Simulation summary

reaction MoH2Cp2* + O* → MoH2(Cp)* + cyclo[CH(O)CHCHCHCH]* on Mo(110) | RPBE//rev-vdW-DF2 (remark: this method puts whole depositions too far uphill; an adsorbate's ring lies on the surface, and has nearly left its metal) | ΔE of reaction with adsorbates at infinite separation 0.97 eV
surface SiH$_{3}$CH$_{3}$ splitting into CH$_{3}$ and SiH$_{3}$, all adsorbed, on Ni/Si-terminated NiSi(111) precovered with 1.9 acac per nm², 1.54 nm² cell, acac: acetylacetonate | rev-vdW-DF2 (remark: not checked against measurements) | ΔE of reaction with adsorbates at infinite separation -0.90 eV